Bi$_{2}$O$_{2}$Se(103)/InP(110) was studied in r2SCAN+rVV10 with HSE06 band edges, where its valence band offset (Bi$_{2}$O$_{2}$Se relative to InP) equals -0.172 eV and its conduction band offset (Bi$_{2}$O$_{2}$Se relative to InP) equals -0.606 eV.
In experiments on W2B (I4/mcm), the formation enthalpy is -65.3 kJ/mol (tetragonal C16 CuAl2-type, 298 K). tetragonal ditungsten boride (W$_{2}$B) (space group I4/mcm) was studied in r²SCAN, where its formation energy equals -0.27 eV atom⁻¹.
Within r2SCAN+rVV10 with HSE06 band edges, orthorhombic CaSnO$_{3}$(010)/ZnIn$_{2}$Se$_{4}$(100) is found to have a valence band offset (CaSnO$_{3}$ relative to ZnIn$_{2}$Se$_{4}$) of -1.64 eV and a conduction band offset (CaSnO$_{3}$ relative to ZnIn$_{2}$Se$_{4}$) of 0.751 eV.
Within r2SCAN+rVV10, In$_{2}$Ge$_{2}$O$_{7}$(010) on top of Gd$_{3}$NbO$_{7}$(111) is found to have a W$_{sep}$ of 2.24 J/m², a shortest distance across the interface of 2.08 Å and an interface dipole potential step ΔV of -2.02 eV.
Within r2SCAN+rVV10, Ta$_{5}$Si$_{3}$(211) on top of Cu(100), lattice match 2 is found to have a W$_{sep}$ of 3.72 J/m², a shortest distance across the interface of 2.28 Å and a contact potential of -0.125 eV.
monolayer PtSSe stacked on monolayer WSe$_{2}$ was studied in r2SCAN+rVV10 with HSE06 band edges (remark: this method failed a lab check: barrier for holes), where its valence band offset (WSe$_{2}$ relative to PtSSe) equals 0.727 eV.
Within r2SCAN+rVV10 with HSE06 band edges, the In(101)/CuFeO$_{2}$(01$\bar{1}$2) interface (remark: this method failed a lab check: a barrier's change between two metals on one substrate) is found to have a barrier height Φ$_{Bn}$ of 0.704 eV and a barrier height Φ$_{Bp}$ of 1.01 eV.
Within r2SCAN+rVV10 with HSE06 band edges, NaTmS$_{2}$(10$\bar{1}$4)/AlInP$_{2}$(100) [zincblende (110)] (remark: 4f levels left out) is found to have a valence band offset (NaTmS$_{2}$ relative to AlInP$_{2}$) of -1.34 eV and a conduction band offset (NaTmS$_{2}$ relative to AlInP$_{2}$) of -0.361 eV.
Within r2SCAN+rVV10, SrS(100) on top of LiAlGe(110), lattice match 2 is found to have a W$_{sep}$ of 0.496 J/m², a shortest distance across the interface of 2.44 Å and an interface dipole potential step ΔV of -1.27 eV.
Nb$_{3}$Au(111) on top of AgCu$_{2}$PS$_{4}$(010) was studied in r2SCAN+rVV10, where its shortest distance across the interface equals 2.39 Å and its interface dipole potential step ΔV equals -1.25 eV.
P63/mmc AgCoO2(10-12) on P3121 Te(10-10) was studied in r2SCAN+rVV10, where its W$_{sep}$ equals 1.01 J/m², its shortest distance across the interface equals 2.00 Å and its interface dipole potential step ΔV equals 0.837 eV.
Within r2SCAN+rVV10, Pm-3m ErMg(110) on Fd-3m MgSc2S4(110) is found to have a shortest distance across the interface of 2.49 Å and an interface dipole potential step ΔV of -0.0670 eV.
Fm-3m Li2S(110) on Cmcm Sr2Ta2O7(010) was studied in r2SCAN+rVV10 with HSE06 band edges, where its valence band offset (Li$_{2}$S relative to Sr$_{2}$Ta$_{2}$O$_{7}$) equals 2.89 eV and its conduction band offset (Li$_{2}$S relative to Sr$_{2}$Ta$_{2}$O$_{7}$) equals 2.86 eV.
Within r2SCAN+rVV10, CuAu$_{3}$(111) on top of Au(111) is found to have a W$_{sep}$ of 2.59 J/m², a shortest distance across the interface of 2.78 Å and a contact potential of -0.113 eV.
AlP(110)/BaS(100) was studied in r2SCAN+rVV10 with HSE06 band edges, where its valence band offset (AlP relative to BaS) equals 0.661 eV and its conduction band offset (AlP relative to BaS) equals -0.139 eV.
Within r2SCAN+rVV10 with HSE06 band edges, I-43d Bi4Ge3O12(100) on I4/mmm K2HgO2(001) is found to have a valence band offset (Bi$_{4}$Ge$_{3}$O$_{12}$ relative to K$_{2}$HgO$_{2}$) of -1.71 eV and a conduction band offset (Bi$_{4}$Ge$_{3}$O$_{12}$ relative to K$_{2}$HgO$_{2}$) of -0.419 eV.
monolayer PtSSe stacked on monolayer ZrSe$_{2}$ was studied in r2SCAN+rVV10 with HSE06 band edges, where its conduction band offset (PtSSe relative to ZrSe$_{2}$) equals 0.964 eV.
Within r2SCAN+rVV10, In(101)/zircon-type ZrSiO$_{4}$(101) is found to have an equilibrium interfacial distance d$_{0}$ of 2.45 Å.
Within r2SCAN+rVV10, Sn(100) on top of HfTe$_{3}$(001) is found to have a W$_{sep}$ of 0.566 J/m², a shortest distance across the interface of 3.21 Å and a contact potential of -0.767 eV.
RuAl(100) on top of rhombohedral BaTiO$_{3}$(11$\bar{2}$0) was studied in r2SCAN+rVV10, where its shortest distance across the interface equals 2.00 Å and its interface dipole potential step ΔV equals 0.973 eV.
Within r2SCAN+rVV10, CsS(101) on top of CaBr$_{2}$(010), lattice match 2 is found to have a W$_{sep}$ of 0.0953 J/m², a shortest distance across the interface of 3.85 Å and an interface dipole potential step ΔV of -0.378 eV.
Fd-3m LuIr2(110) on Pnma YAlO3(001) was studied in r2SCAN+rVV10 (remark: this method failed a lab check: work of separation), where its W$_{sep}$ equals 3.30 J/m².
Within r2SCAN+rVV10 with HSE06 band edges, Pnma TcP3(100) on I-42d MgSiAs2(100) is found to have a valence band offset (TcP$_{3}$ relative to MgSiAs$_{2}$) of 0.113 eV and a conduction band offset (TcP$_{3}$ relative to MgSiAs$_{2}$) of -0.694 eV.
Within r2SCAN+rVV10, Ti$_{2}$AlC(0001) on top of orthorhombic perovskite BaTiO$_{3}$(100) is found to have a shortest distance across the interface of 2.06 Å and an interface dipole potential step ΔV of 0.660 eV.
Within r2SCAN+rVV10, cubic NbRhSb (space group F$\bar{4}$3m) is found to have a site magnetic moment (max.) of 0.68 Bohr magnetons, a volume magnetization μ$_{0M}$ of 0.19 T, a magnitude of the spin polarization at the Fermi level of 80 % and a ferromagnetic stabilization energy relative to the lowest competing magnetic order of 47 meV per magnetic atom.
Co$_{2}$Si(001) on top of K$_{2}$S$_{3}$(010), lattice match 3 was studied in r2SCAN+rVV10, where its shortest distance across the interface equals 2.10 Å and its interface dipole potential step ΔV equals 0.923 eV.
Within r2SCAN+rVV10 with HSE06 band edges, Cu$_{3}$Au(111)/Si-terminated X1 oxyorthosilicate-type La$_{2}$SiO$_{5}$(010) is found to have a barrier height Φ$_{Bn}$ of 2.45 eV.
The (221) surface of tetragonal Ti$_{8}$W$_{7}$ (space group P4$_{2}$/mnm) was studied in r²SCAN, where its surface energy σ equals 2.68 J/m².
I4/m Ti5Se4(100) on F-43m ZnTe(110) was studied in r2SCAN+rVV10 (remark: this method failed a lab check: work of separation), where its W$_{sep}$ equals 0.267 J/m².
Bi$_{2}$GeTe$_{4}$(0001)/cubic ZnS(110) was studied in r2SCAN+rVV10 with HSE06 band edges, where its valence band offset (Bi$_{2}$GeTe$_{4}$ relative to ZnS) equals 1.29 eV and its conduction band offset (Bi$_{2}$GeTe$_{4}$ relative to ZnS) equals -1.77 eV.
Cr$_{2}$AlC(0001) on top of Rb$_{2}$HgO$_{2}$(110) was studied in r2SCAN+rVV10, where its shortest distance across the interface equals 1.95 Å and its interface dipole potential step ΔV equals 2.90 eV.
Pd(001)/monoclinic tungsten trioxide-type WO$_{3}$(001) was studied in r2SCAN+rVV10, where its equilibrium interfacial distance d$_{0}$ equals 1.65 Å.